Simulation summary

According to DFT (r2SCAN), the (102̄) face of MoCo (P2₁/m) has a surface energy of 2.6 J m-2.

According to DFT (r2SCAN), HfNbNi₂ (P2₁/m) has a formation enthalpy of -0.3 eV per atom.

At the DFT (r2SCAN) level, K₂GeSiB₆ (R3m) shows a shear elastic modulus of 83.2 GPa and an elastic modulus of 194 GPa.

At the DFT (r2SCAN) level, MgCoC (P3m1) shows a volume of 14 Å³/atom.

According to PBEsol+DMFT at 600 K with a fixed double counting, paramagnetic, ordered CrSe₁.₅S₀.₅ (Pm) (double counting: fixed, kelvin: 600) has a paramagnetic DMFT band gap of 0.0 eV, a DMFT local moment m_loc on long timescales of 2.70 Bohr magnetons and an instantaneous local moment (DFT+DMFT) of 3.06 Bohr magnetons.

At the r2SCAN+rVV10 level, Ta₂O₃ (P4/m) shows a volume of 12 Å³/atom.

According to r2SCAN+rVV10, ZrAs₂O₅ (Pbcn) has a density of 4.68 g/cm3, an energy above the convex hull of competing phases of 72 meV atom⁻¹ and a cohesion energy of 5.46 eV per atom.

According to DFT (r2SCAN), Sr3La2Sb4 (P212121) has a density of 5.35 g/cm3, an energy above the convex hull of competing phases of 34 meV atom⁻¹ and a cohesion energy of 3.97 eV per atom.

At the DFT (r2SCAN) level, SrTaSO₇ (P1) shows a density of 5.12 g/cm3, an energy above the convex hull of competing phases of 49 meV atom⁻¹ and a cohesion energy of 5.75 eV per atom.

At the r2SCAN+rVV10 level, WBi (Cmce) shows a magnetic moment per atom of 0.0 Bohr magnetons per atom.

At the DFT (r2SCAN) level, Pd8Si (P-31m) shows a formation enthalpy of -0.2 eV per atom.

At the DFT (r2SCAN) level, the (110) face of TiMnH (P4/nmm) shows a work function of 4.2 eV.

At the DFT (r2SCAN) level, SiO₂ (P6₂22) shows a formation enthalpy of -3.0 eV per atom. In the lab, SiO2 (low-temperature quartz, P3121) shows a formation enthalpy of -911.5 kJ/mol, or -3.149 eV/atom (298 K).

According to r2SCAN+rVV10, Bi₂IrVTe₆ (Pm) has a site magnetic moment (max.) of 2.15 Bohr magnetons, a magnetization of 0.00 T, a magnitude of the spin polarisation P at the Fermi energy of 0.00 % and an energy of the lowest non-ferromagnetic order relative to the ferromagnetic state of -23 meV per magnetic atom.

According to the RPA on formation and cohesion (on r2SCAN's orbitals), Sr-åkermanite (Sr2MgSi2O7) (P-421m) has a formation energy from exact exchange plus RPA correlation (EXX+RPA) of -3.30 eV per atom and a RPA cohesive energy of 5.84 eV per atom. As measured, Sr2MgSi2O7 (P-421m) has a formation enthalpy of -921.74 kcal/mol, or -3.3309 eV/atom (298 K).

According to DFT (PBEsol), the (112̄0) face of MnFeB (P6₃mc) (ISPIN = 1) has a work function of 4.4 eV.